| Compound | Functional | Remark | Result |
|---|---|---|---|
| Si(100) (Fd-3m) on OsP2(010) (Pnnm), lattice match 3 | r²SCAN+rVV10 | - | interfacial work of separation 2.53 J m-2; minimum distance across the interface d_min 2.24 Å; dipole potential step across the interface -0.0619 eV |
| RbSmO2(10-14) (R-3m) on CsPbBr3(010) (Pnma) | r²SCAN+rVV10 | - | interfacial work of separation 0.580 J m-2; minimum distance across the interface d_min 2.17 Å; dipole potential step across the interface -1.84 eV |
| P-3m1 CaI2(0001) on P-4m2 Si3Ge(110) [diamond structure (100)] | r²SCAN+rVV10 | - | interfacial work of separation 0.112 J m-2; minimum distance across the interface d_min 2.84 Å; dipole potential step across the interface -0.568 eV |
| ZnPdF6(0001) (R-3) on ZrS2(0001) (P-3m1) | r²SCAN+rVV10 | - | interfacial work of separation 0.293 J m-2; minimum distance across the interface d_min 2.88 Å; dipole potential step across the interface 1.56 eV |
| BaTiO3(100) (P4mm) on Ba3Nb2O8(01-12) (R-3m) | r²SCAN+rVV10 | - | interfacial work of separation 1.30 J m-2; minimum distance across the interface d_min 1.87 Å; dipole potential step across the interface 1.31 eV |
| Ag(111) (Fm-3m) on AlSb(110) (F-43m) | r²SCAN+rVV10 | this method failed a lab check: work of separation | interfacial work of separation 1.20 J m-2 |
| HfSiO4(110) (I4_1/amd) on AgAlTe2(110) (I-42d) | r²SCAN+rVV10 | - | interfacial work of separation 0.587 J m-2; minimum distance across the interface d_min 1.80 Å; dipole potential step across the interface -0.193 eV |
| LiF(100) (Fm-3m) on KF(100) (Fm-3m) | r²SCAN+rVV10 | - | interfacial work of separation 0.281 J m-2; minimum distance across the interface d_min 1.96 Å; dipole potential step across the interface 0.917 eV |
| RbBr(100) (Fm-3m) on AgCd2GaS4(100) (Pmn2_1) | r²SCAN+rVV10 | - | interfacial work of separation 0.388 J m-2; minimum distance across the interface d_min 3.04 Å; dipole potential step across the interface -2.31 eV |
| ZrO2(100) (P4_2/nmc) on CdTe(110) (F-43m) | r²SCAN+rVV10 | - | interfacial work of separation 0.682 J m-2; minimum distance across the interface d_min 2.23 Å; dipole potential step across the interface -0.989 eV |
| YSb(100) (Fm-3m) on KCl(100) (Fm-3m) | r²SCAN+rVV10 | this method failed a lab check: work of separation | interfacial work of separation 0.604 J m-2 |
| Fm-3m Pt(111) on F-43m CdS(111)B, fit 2 | r²SCAN+rVV10 | this method failed a lab check: work of separation | interfacial work of separation 1.84 J m-2 |
| NaBr(100) (Fm-3m) on AlAs(110) (F-43m) | r²SCAN+rVV10 | - | interfacial work of separation 0.223 J m-2; minimum distance across the interface d_min 2.61 Å; dipole potential step across the interface -0.886 eV |
| ZnS(100) (F-43m) on ZrO2(100) (P4_2/nmc) | r²SCAN+rVV10 | - | interfacial work of separation 1.21 J m-2; minimum distance across the interface d_min 1.94 Å; dipole potential step across the interface 1.30 eV |
| Fm-3m CoSi2(110) on Pmc21 AlGaN2(100) [wurtzite (11-20)] | r²SCAN+rVV10 | this method failed a lab check: work of separation | interfacial work of separation 2.36 J m-2 |
| Ni3B(010) (Pnma) on Na2Te(110) (Fm-3m), lattice match 2 | r²SCAN+rVV10 | this method failed a lab check: work of separation | interfacial work of separation 1.32 J m-2 |
| CdF2(111) (Fm-3m) on La2O3(0001) (P-3m1) | r²SCAN+rVV10 | - | interfacial work of separation 1.67 J m-2; minimum distance across the interface d_min 2.34 Å; dipole potential step across the interface 1.30 eV |
| KBr(110) (Fm-3m) on SnSe(100) (Pnma), lattice match 2 | r²SCAN+rVV10 | - | interfacial work of separation 0.266 J m-2; minimum distance across the interface d_min 3.15 Å; dipole potential step across the interface -0.451 eV |
| Pnma NaMgF3(010) on Pnma BaCO3(101), fit 2 | r²SCAN+rVV10 | - | interfacial work of separation 0.773 J m-2; minimum distance across the interface d_min 2.09 Å; dipole potential step across the interface 1.20 eV |
| SrIn2O4(100) (Pnma) on MoS2(0001) (P6_3/mmc) | r²SCAN+rVV10 | - | interfacial work of separation 0.420 J m-2; minimum distance across the interface d_min 3.16 Å; dipole potential step across the interface -0.422 eV |
| Ru(0001) on Ta2O5(100) (B-type pentoxide structure) | r²SCAN+rVV10 | this method failed a lab check: a work of adhesion's change between two substrates | interfacial work of separation 1.38 J m-2; min(W_sep, 2γ_metal) 1.38 J m-2; Young–Dupré contact angle 125 deg |
| Ag(100) (Fm-3m) on VN(100) (Fm-3m), lattice match 2 | r²SCAN+rVV10 | - | interfacial work of separation 1.28 J m-2; minimum distance across the interface d_min 2.46 Å; contact potential across the interface 0.581 eV |
| SiTe2(01-11) (P-3m1) on Li2Se(111) (Fm-3m), lattice match 2 | r²SCAN+rVV10 | this method failed a lab check: work of separation | interfacial work of separation 0.201 J m-2 |
| BN(0001) (P6_3/mmc) on SrMg2N2(0001) (P-3m1), lattice match 2 | r²SCAN+rVV10 | - | interfacial work of separation 0.865 J m-2; minimum distance across the interface d_min 1.57 Å; dipole potential step across the interface 0.795 eV |